r²SCAN+rVV10 run on C8H4BrN2OTl (space group P21/c) finished: enthalpy of formation = 0.07 eV/atom
r²SCAN+rVV10 run on orthorhombic Cs2CeS3 (space group Cmcm) finished: enthalpy of formation = -1.74 eV/atom
r²SCAN run on cubic BaGa4Sn12 (space group Im-3) finished: enthalpy of formation = -0.03 eV/atom
r²SCAN run on rhombohedral Ag6(TeO6)(O2) (space group R-3) finished: enthalpy of formation = -0.38 eV/atom